{"formula": "low-cristobalite SiO2(101) carrying 4.9 single (non-geminal) silanols per nm²", "case": "butanethiol adsorbed, lateral cell area 1.63 nm², under 10 Pa of gas", "xc": "transition-state theory on optB88-vdW//r2SCAN+rVV10", "remark": "not checked against measurements", "log10 of the equilibrium fractional coverage by the intact molecule at 250 °C, ignoring reactions": -6.2}